| crystal | system | theory | remark | result |
|---|---|---|---|---|
| reaction SiH4* + I* → SiH3* + HI* on Si-terminated NbSi2(10-12) precovered with 5.2 I per nm² | periodic surface cell of 1.53 square nanometres | harmonic transition-state theory on optB88-vdW//rev-vdW-DF2 | the same calculation in rev-vdW-DF2 missed its lab check on clean surfaces' barriers; the layer rearranges into a higher form than its reference, and a lower one may exist; an adsorbed state may be short-lived; the barrier may be too high, as the path starts above the reactants' lowest state | log10 of the backward rate constant in s⁻¹ (300 °C, per site at unit coverages) -3.0 |
| otherwise hydrogen-terminated Si(110) surface | band of the Si-H stretch of SiH bonded to three Si (one mode per cell) at the reacting site before the step Cl* + H* → HCl(g) (at two top atoms that face each other across a trough (Ge-Cl and Ge-H)), slab model with a cell area of 1.3 nm² | rev-vdW-DF2 | not checked against measurements | infrared intensity (per cell, field normal to the surface) 4.8 km/mol |